Computed values

Formula; Case; Method; Solution energy of Te on the C site [eV]; C-site substitutional solution enthalpy of Te at solute saturation [eV]; Relaxation volume of Te on the C site [Å^3]
Zr2AlC MAX phase; dilute Te solute; r2SCAN; 2.58; 4.39; 21.4